{"formula": "uncovered (111) face of copper", "case": "surface Cu atom (bonded to 9 Cu, and to Cl of the adsorbate; level with the adsorbate-free surface's top heavy atom; one of 6 alike) beside intact adsorbed MoOCl4, coverage 1.14 per nm²", "xc": "RPBE ΔSCF on r2SCAN+rVV10 geometries", "remark": "its lab check passed, but had no case like this; at best metastable, as a reacted form is lower", "Fermi-referenced Cu 2p3/2 XPS binding energy calibrated to a single measured peak [eV]": 932.64, "Cu 2p3/2 BE shift from the substrate signal [eV]": -0.17}